When arsenic-site chlorine in luzonite Ga₃AlAs₄ (atomically ordered alloy) is calculated with r2SCAN meta-GGA, the shortest Cl–Al separation, defect charge +2 is 2.38 Å, the Cl displacement from the ideal lattice site, charge state +2 is 0.14 Å, the shortest Cl–Al separation, defect charge 0 is 2.26 Å and the Cl displacement from the ideal lattice site, charge state 0 is 0.96 Å.